First-principles data

Compound & Symmetry & System & Method & Remark & Result \\
\hline
hexagonal V & P6/mmm, No. 191 & - & r²SCAN & without LO-TO splitting & top zone-centre optical mode 272 cm⁻¹ \\
tetragonal BaVNiAs₂ (barium vanadium nickel arsenide) & I-4m2, No. 119 & - & PBEsol+DMFT & - & largest long-lived d-shell local moment in the paramagnetic state 1.041 μB; largest instantaneous d-electron local moment 2.139 μB; effective mass enhancement 2.043 \\
D019 Mg₃Y & P6₃/mmc, No. 194 & - & r²SCAN & - & phonon resistivity ρph perpendicular to c at room temperature 30.31 μΩ·cm; phonon-limited resistivity along the c axis at room temperature 33.07 μΩ·cm; electron-phonon coupling constant λ 0.362; electron MFP at room temperature 5.728 nm \\
cubic Ba₂CaH₆ (barium calcium hydride) & Fm-3m, No. 225 & - & optB88-vdW & - & C44 15.74 GPa; Poisson's ratio (Hill) 0.215; polycrystalline longitudinal sound velocity 3.940 km/s; polycrystalline shear wave velocity 2.375 km/s; ΘD (elastic) 304.4 K \\
tetragonal intermetallic Ta₃W₂V & P4/mmm, No. 123 & - & HSE03 & - & lowest zone-center optical phonon frequency (negative if imaginary) 55.99 cm⁻¹ \\
tetragonal intermetallic V₄CuZn & P4/mmm, No. 123 & - & PBEsol & - & atomic volume 13 Å³ per atom \\
InGaPSb & Pmm2 & - & CHGNet 0.3.0 (machine-learned potential) & doubtful: it relaxed to a cell whose proportions differ from the given one's by over 8%; without LO-TO splitting & top zone-centre optical mode 236 cm⁻¹ \\
trigonal Ga₃AsSb₂ & P3m1, No. 156 & - & r2SCAN+D3(BJ) & - & mean density of states in a window of roughly ±0.2 eV centred on EF 0.019 states/eV per atom \\
orthorhombic SrAgCuSi₂ (strontium silver copper silicide) & F222, No. 22 & - & r²SCAN & doubtful: the k-mesh, or the interpolation on it, may be too coarse & cell length a 6.045 angstrom; lattice constant b 6.081 angstrom \\
YAgSSe & Cmm2 & +2.25% uniaxial strain along [010] & r2SCAN+D3(BJ)-ATM & doubtful & one-third of the trace of the high-frequency dielectric tensor 7.542; isotropically averaged refractive index n(λ → ∞) 2.746 \\
rhombohedral RbInO₂ (rubidium indium oxide) & R-3m, No. 166 & - & PBEsol & without LO-TO splitting & top zone-centre optical mode 462 cm⁻¹ \\
tetragonal Zr₃GeO₈ & I-42m, No. 121 & - & HSE06+BSE & - & binding energy of the first direct exciton 0.563 eV; E_opt (first bright exciton) 5.499 eV; n at 589 nm including e–h interaction 2.236 \\